Simulation summary

- clean GaAs(110) surface after addition of 5.9 Cl/nm², recoil ejection of GaCl from the surface, outward-normal kick to the whole GaCl group, 2 Ga-As and 1 Ga-Cl bonds to the surface, Ga 1.95 Å below the highest atom, 1.35 nm² cell, 0 K: r2SCAN mean Ga–As anchoring bond length, pre-kick 2.51 Å, initial length of the Ga–Cl bond to the surface 2.37 Å, intragroup Ga-Cl bond length before the kick 2.15 Å, group Bader charge q$_{Bader}$ before recoil 0.52 e, QTAIM charge of the kicked Ga atom prior to the kick 1.08 e, mean Bader charge on the bonded As neighbors before the kick -0.25 e